Compound & System & Theory & Remark & Infrared intensity per cell, sum of the two in-plane polarizations [km/mol] \\
\hline
a-SiO2 (4.1 OH/nm²) & band of the antisymmetric C-H stretch of CH3 bonded to C (4 modes per cell) at the reacting site after the step O-H* + SiMe3(NEt2) → O-SiMe2(NEt2)* + CH4, 1.5 nm² cell & DFT-PBEsol & not checked against measurements; one small patch, and a learned potential made the glass; the product may have lower forms; rough, from few k-points & 72 \\